| crystal | space group | system | method | remark | result |
|---|---|---|---|---|---|
| Σ9 (552)/(-1-12)[1-10] asymmetric tilt grain boundary in bcc W | - | - | GGA-PBEsol | the same calculation in r2SCAN missed its lab check | GB energy 2.717 J/m^2 |
| *Ir(CH2CCH2) → *Ir + *CH2CCH2 on Ir(111) | - | - | optB88-vdW//rev-vdW-DF2 | the same calculation in rev-vdW-DF2 missed its lab check | energy barrier for the surface reaction from the adsorbed initial state 0.56 eV |
| the gas-phase reaction Si(CH2tBu)(NMe2)3 → Si(NMe2)3 + CH2tBu | - | - | CCSD(T)//PBE0-D3(BJ) | - | bond dissociation enthalpy (BDE) at 298 K 369.7 kJ/mol |
| amorphous InGaZnO4 of low density (4.75 g/cm³) | - | Ga atom (bonded to 4 O at 1.82 to 1.88 Å), defect-free, quenched sample 5 | r2SCAN with semicore states | such values missed their lab check; a learned potential made the glass | ⁷¹Ga quadrupole coupling C_Q (eQV_zz/h) 16.2 MHz |
| GaN | - | Vac_Ga–H_i, charge 0, spin 1, about Cs symmetry, nucleus: Ga with 4 N at 1.93 to 1.95 Å, 1.93 Å from the atom with the most spin, mean of 2 alike, the lower in isotropic coupling's size of 2 such | HSE | the isotropic part lacks core polarization | ⁶⁹Ga A-tensor eigenvalue of least magnitude -49.6 MHz; ⁶⁹Ga A-tensor eigenvalue of intermediate magnitude -50.6 MHz; principal value of A(⁶⁹Ga) with the greatest magnitude -51.1 MHz |
| surface-bound NH on the (10-11) facet of ruthenium | - | lateral cell area: 0.93 nm² | rev-vdW-DF2 | - | φ (coverage 1.1 nm⁻²) 4.89 eV; Bader net charge per adsorbed species (mean) at 1.1/nm² -0.69 e; φ (coverage 4.3 nm⁻²) 4.04 eV; Bader net charge per adsorbed species (mean) at 4.3/nm² -0.69 e; φ (coverage 7.6 nm⁻²) 3.29 eV; Bader net charge per adsorbed species (mean) at 7.6/nm² -0.68 e |
| Mo(110) (clean) | - | band of the up-and-down vibration of H bonded to three Mo (mixed with the in-plane vibration of H bonded to three Mo; one mode per cell) at the reacting site after the step NH3 → NH2* + H* (NH3 dissociates at a bond to H), A_cell = 1.1 nm² | r2SCAN+rVV10 | such values missed their lab check in r2SCAN+rVV10; the product may have lower forms | harmonic frequency 1205 1/cm; ν̃_harm with H replaced by ²H 853 1/cm |
| (101)-oriented α-cristobalite SiO2 with surface concentrations of 2.4 × 10¹⁴ OSi(CH3)3/cm² and 2.4 × 10¹⁴ OH/cm² | - | C atom (in C2H6N; bonded to 3 H and N; C-N 1.47 Å; one of 2 alike) of reacted Sn(NMe2)4 (split into C4H12N2Sn (with no bond to the surface), C2H6N (on Si) and C3H9N (with CH3 from the slab, with no bond to the surface)), adsorbed at an areal density of 0.61/nm² | HSE06 ΔSCF on r2SCAN+rVV10 geometries | its lab check passed, but had no case like this; one of several forms of this termination; other products may be lower | C 1s core ionization energy (relative to the vacuum level of the surface with no adsorbate, calibrated using one experimental peak) 289.65 eV |
| Cu | Fm-3m | unsupported Ø 0.61 nm nanowire with [100] axial orientation, made, 9-atom repeat unit | RPBE on rescaled r2SCAN geometries | not checked against measurements | excess energy with respect to bulk at 0 K 0.712 eV atom⁻¹; excess energy normalized by the nominal surface area at 0 K 1.43 J/m^2 |
| free-standing (011) slab of polar orthorhombic (Pca21) HfO2 with 8 cation layers | - | polar along c, each face carrying 1 H2O per 37 Å² surface cell | r2SCAN+rVV10 | not checked against measurements; sensitive to the arrangement of H; the k-mesh can miss a band edge | electron affinity (EA) based on the bulk conduction band edge, on the face with positive polarisation charge 0.82 eV; bulk-based EA of the negatively polarized surface 3.21 eV |
| *AlF2I → *AlFI + *F on Al3Ti(110) (Al-terminated) | - | - | harmonic transition-state theory on optB88-vdW//rev-vdW-DF2 | the same calculation in rev-vdW-DF2 missed its lab check on barriers | log10 k_fwd (s⁻¹) at 200 °C 6.3; log10 k_fwd (s⁻¹) at 300 °C 7.5; log10 k_fwd (s⁻¹) at 400 °C 8.4; log₁₀(k_−1/s⁻¹), reverse step, per site with θ = 1 for each reacting adsorbate, T = 300 °C 11.5; log10 of the reaction probability per gas-surface collision at 300 °C 0.0 |
| Ga vacancy near the interface of Al2O3 on GaN(0001) | - | 6.1 Å deep in GaN from interface 1, the Ga-polar (0001) face of GaN in contact with Al2O3, 4-fold N coordinated | r²SCAN | one site in one model; a metastable level in HSE06; the defect moves or rebonds away from this site; the same calculation in HSE06 missed its lab check | +3/+2 CTL relative to the GaN VBM 0.37 eV |
| MoF5* + SiI3* → MoF4* + SiFI3* on Mo3Si(110) (Si termination) | - | - | r2SCAN+rVV10//rev-vdW-DF2 | this method puts whole depositions too far uphill; a bond is so stretched that an adsorbate may be little more than its pieces | ΔE of reaction with adsorbates at infinite separation -0.63 eV |
| wurtzite GaN with Sc on 20.8% of the cation sites | - | stress-free, one quasi-random Ga38Sc10N48 cell | LDA | not checked against measurements | low-frequency dielectric constant for E ⊥ c, clamped cell 10.52; κ_33 (static, fixed strain) 12.31 |
| the reaction SiFI2* → SiFI* + I* on Ni-terminated δ-Ni2Si(100) (axes b < a < c) | - | - | rev-vdW-DF2 | this method missed its lab check; no saddle, as the path falls straight to the products | barrier along the proposed path, relative to the adsorbed reactant 0.07 eV |
| gas-phase reaction Mg(vinyl)2 → Mg(vinyl) + vinyl | - | - | a collision-limit estimate on CCSD(T)//PBE0-D3(BJ) | not checked against measurements | log10 k_∞ (s⁻¹), upper bound, 200 °C -15.1; log10 k_∞ (s⁻¹), upper bound, 300 °C -9.3; log10 k_∞ (s⁻¹), upper bound, 400 °C -5.2 |
| beta-Ga2O3 | C2/m | S_O–Ga_i, charge +1, on the Ga site with 6 O at 1.94 to 2.08 Å and the O site with 3 Ga at 1.84 to 1.94 Å, atom: O with 4 Ga at 1.90 to 2.13 Å, 2.1 Å from the defect | r2SCAN ΔSCF | such values missed their lab check | O 1s BE shift referenced to the same crystallographic site in the pristine host 0.91 eV; O 1s core-level shift with respect to the site-averaged pristine bulk value 1.03 eV; O 1s BE shift due to initial-state effects, relative to the same lattice site in the pristine bulk 1.18 eV; final-state contribution to the O 1s core-level shift relative to the same site in the perfect crystal -0.27 eV |
| hydrogenated a-Si containing 10 atomic percent hydrogen (represented by H12Si108) | - | reaction Si-H + H2O → Si-OH + H2 of one molecule with one Si-H bond, at one 1.5 Å bond picked as typical, with the attacked Si bonded to 2 H and 2 Si, and the leaving H to 1 Si | rev-vdW-DF2 on r2SCAN+rVV10 geometries | the same calculation in r2SCAN+rVV10 missed its lab check on reaction energies; a learned potential made the glass; some cells of the glass have a lower form | reaction energy E_rxn (w.r.t. the isolated molecule and bare glass, by-product outgassed, negative if downhill) -0.61 eV |
| the aqueous conversion of [Ce(C2H6O7P2)(H2O)7]²⁺ (tricapped trigonal prismatic, singlet, ligand bound by 2 phosphoryl O, protonated at alcohol O and phosphoryl O ×2) to [Ce(C2H7O7P2)(OH)(H2O)5]²⁺ (square antiprismatic, singlet, ligand bound by 2 phosphoryl O, protonated at alcohol O and phosphoryl O ×3) | - | balanced by liquid water; ligand, in any protonation state: 1-hydroxyethane-1,1-diphosphonate | ωB97M-V/SMD//B3LYP-D4 with no outer waters | not checked against measurements | standard free energy change ΔG° at 25 °C 7.2 kJ/mol |
| a-HfO2/a-SiO2 stack | - | O atom (bonded to 3 Hf at 2.04 to 2.11 Å; 4.2 Å from the defect's centre; 1.6 Å into the amorphous HfO2 from the interface) at interstitial H (charge +1; 4.6 Å into the amorphous HfO2 from the interface) in a stack | PBEsol ΔSCF on HSE06 geometries | atoms' shifts narrowly missed their lab check; one small model of the interface | ΔE_B(O 1s) referenced to the average line position inside the a-HfO2 layer without the defect 0.71 eV; initial-state contribution to the O 1s core-level shift relative to the mean line position inside defect-free amorphous HfO2 0.54 eV; final-state shift ΔE_FS(O 1s) vs. the mean line inside a-HfO2 without the defect 0.17 eV |
| clean (101) face of TiO2 in the anatase structure | - | C atom (bonded to H and 2 O) of intact adsorbed HCOOH, adsorbed at an areal density of 0.86/nm² | r2SCAN+rVV10 | - | C–H bond length 1.10 Å; shortest C–O bond length 1.23 Å; longest C–O bond length 1.29 Å; height along the surface normal, measured from the adsorbate-free slab's topmost heavy atom 2.1 Å |
| SiO2 on strained Si0.75Ge0.25(001) lattice-matched in plane to Si | - | model's 26 Si atoms bonded to four O in the amorphous SiO2 in a stack | PBEsol on HSE06 geometries | atoms' shifts narrowly missed their lab check; one small model of the interface; the alloy is an ordered stand-in; the frozen core made Si's shifts 12% too large in test molecules; includes this model's interface dipole | average initial-state Si 2p core-level shift relative to the mean binding energy inside the Si0.75Ge0.25 1.52 eV; min. initial-state Si 2p CLS (vs. Si0.75Ge0.25 interior average) 1.05 eV; max. initial-state Si 2p CLS (vs. Si0.75Ge0.25-interior average) 1.86 eV |
| Si(100)-(2×1), with one H on each dimer atom, carrying the product of Mo(CO)6 → Mo(CO)5* + CO | - | H2 adsorbed, at a gas pressure of 10 Pa, in a 1.18 nm² simulation cell | transition-state theory on HSE06-D3(BJ)//r2SCAN+rVV10 | not checked against measurements | common logarithm of the fraction of sites occupied by the intact molecule at equilibrium at 250 °C, disregarding reactions -6.8 |
| ordered Ge0.25Si0.75 | P-4m2 | F_Ge defect, ordered phase of the alloy | r2SCAN with HSE06 band edges | a charge may not be stable; this method missed its lab check | acceptor ionization energy (-1/0) 0.83 eV; acceptor level (-1/0) below E_c 0.09 eV |